Simulation summary

- amorphous InGaZnO4, O atom (bonded to 1 In, 1 Ga and 2 Zn; 3.48 Å from the defect) at an O vacancy (charge 0; the missing O was bonded to 1 In and 3 Ga; nearest metals Ga at 1.8 Å, Ga at 2.3 Å, Ga at 2.3 Å, In at 2.4 Å and Ga at 3.6 Å): DFT-r2SCAN (remark: not checked against measurements; a learned potential made the glass; it may ionize in a larger cell; with the core hole its sign may differ) initial-state O 1s core-level binding energy shift relative to the O average in the defect-free film -0.27 eV, O 1s binding energy shift in the initial-state approximation, relative to the same atom without the defect -0.02 eV